Simulation summary

At the DFT (PBEsol) level, NbMoAs₄ (P2/c, monoclinic) (2 + 2 superlattice) shows a volume per atom of 17 Å³/atom.
According to DFT (PBEsol), ZnSiSbAs (Pc, monoclinic) (2 + 2 superlattice) has a volume per atom of 24 Å³/atom.